r²SCAN gives B at the S position in zinc-blende SZn (No. 216) (remark: the spin is unsure) a number of unpaired spins in charge state +3 of 0.0, a number of unpaired spins in charge state +1 of 0.0 and a number of unpaired spins in charge state -2 of 1.

r2SCAN+rVV10 gives an interstitial B atom in AsGeSe (No. 52) (remark: the spin is unsure; a lower state may be missing) a number of unpaired spins in charge state +3 of 0.0, a number of unpaired spins in charge state 0 of 1, a number of unpaired spins in charge state -1 of 0.0, a number of unpaired spins in charge state -2 of 1, a number of unpaired spins in charge state -3 of 0.0 and an on-site magnetic moment of B in the 0 charge state, integrated over the PAW sphere of 0.00 Bohr magnetons.

r2SCAN+rVV10 gives Au at the Zn position in ordered Mg0.5Zn0.5Se (No. 115) (atomically ordered alloy) (remark: the spin is unsure) a number of unpaired spins in charge state +1 of 2, a number of unpaired spins in charge state 0 of 1, a number of unpaired spins in charge state -1 of 0.0, an on-site magnetic moment of Au in the +1 charge state, integrated over the PAW sphere of 0.39 Bohr magnetons and an on-site magnetic moment of Au in the 0 charge state, integrated over the PAW sphere of 0.26 Bohr magnetons.

r²SCAN gives Co at the Al position in ordered Ga0.25Al0.75P (No. 215) (atomically ordered alloy) a number of unpaired spins in charge state +1 of 1, a number of unpaired spins in charge state -1 of 3, an on-site magnetic moment of Co in the +1 charge state, integrated over the PAW sphere of 0.98 Bohr magnetons and an on-site magnetic moment of Co in the -1 charge state, integrated over the PAW sphere of 2.20 Bohr magnetons.